First-principles data

With r²SCAN, we obtain for Fe6Cr2MoMn3 (Immm) (remark: doubtful) a ΔE_mix vs. Fm-3m Fe2CrMn and Fm-3m Fe2MoMn of 3.781 meV atom⁻¹, a Poisson's ratio (Hill) of 0.347, a polycrystalline longitudinal sound velocity of 4.410 km/s, a speed of sound (shear waves, polycrystal) of 2.137 km/s and a Debye temperature from elastic wave velocities of 308.6 K.